Simulation summary

interstitial O near the interface of amorphous Al2O3 on amorphous In3GaZn2O8 (1.3 Å into the amorphous Al2O3 from interface 1, bonded to 2 O at charge +2, bonded to 3 Al at charge -2) was studied in TASK (remark: one site in one model; one charge is only metastable; includes a wider rearrangement of the stack; not converged with the cell's size; its depth differs with its charge; the same calculation in HSE06 missed its lab check), where its E_t − E_v (+2/+1), a-In3GaZn2O8 equals -1.12 eV.

Within HISS, near-interface Cu_In in an a-HfO2/a-In3GaZn2O8 stack (0.6 Å into the amorphous In3GaZn2O8 from interface 2, at a site bonded to 6 O) (remark: one site in one model; not converged with the cell's size) is found to have an E_t − E_v (0/-1), a-In3GaZn2O8 of 1.28 eV.